Q: What does PBEsol give for Mg$_6$S$_3$SeTe$_2$ (Cm, No. 8)?
A: The mean distance from the Mg site to its 4 nearest neighbours is 2.585 Å.

Task: estimate the HSE06 result for Cd$_3$Mg$_2$Se$_3$TeS (Cm, No. 8).
Answer: mean distance from the Mg site to its 4 nearest neighbours 2.577 Å

Q: What does PBEsol give for Mg$_3$Zn$_2$Te$_5$ (Cm, No. 8)?
A: The mean distance from the Mg site to its 4 nearest neighbours is 2.779 Å.

Task: estimate the PBEsol result for Cd$_2$MgS$_3$ (Cc, No. 9).
Answer: mean distance from the Mg site to its 4 nearest neighbours 2.444 Å

Task: estimate the r2SCAN result for Sr3CaMg4O8 (Pm).
Answer: mean distance from the Mg site to its 4 nearest neighbours 2.060 Å

Q: What does HSE06 give for MgCdHg$_4$Se$_2$Te$_4$ (C2, No. 5)?
A: The mean distance from the Mg site to its 4 nearest neighbours is 2.831 Å.

Task: estimate the r2SCAN result for Mg$_5$ZnS$_2$Te$_4$ (Cm, No. 8).
Answer: mean distance from the Mg site to its 4 nearest neighbours 2.678 Å

Task: estimate the r2SCAN result for MgSnAs$_2$ (Cm, No. 8).
Answer: mean distance from the Mg site to its 4 nearest neighbours 2.587 Å

Task: estimate the r2SCAN result for Ag$_2$MgSnSe$_2$Te$_2$ (C2, No. 5).
Answer: mean distance from the Mg site to its 4 nearest neighbours 2.714 Å

Q: What does PBEsol give for BeMg$_2$Te$_2$Se (Cm, No. 8)?
A: The mean distance from the Mg site to its 4 nearest neighbours is 2.672 Å.